Computed values

CSi3 (No. 42)
functional: PET-OMAD-S (machine-learned potential)
mean atomic volume: 15.3 Å³ per atom

MoNTi (No. 129)
functional: HSE
mean atomic volume: 11.6 Å³ per atom

CaCdMg2O4 (No. 65), -1.5% (001) biaxial strain
functional: vdW-DF2
mean atomic volume: 12.5 Å³ per atom

Al2Ir2PtRh (No. 99)
functional: HSE
mean atomic volume: 13.8 Å³ per atom

CuCd2GaSe4 (I-4), -2.4% biaxial strain in the (110) plane
functional: GGA-PBEsol
mean atomic volume: 23.9 Å³ per atom

Cu2ZnPbSe4 (I-4), at 2 GPa
functional: GGA-PBEsol
mean atomic volume: 22.7 Å³ per atom

CuRuSn (No. 129)
functional: MS-B86bl
mean atomic volume: 15.2 Å³ per atom

BePb3S4 (No. 12)
functional: GGA-PBEsol
mean atomic volume: 24.7 Å³ per atom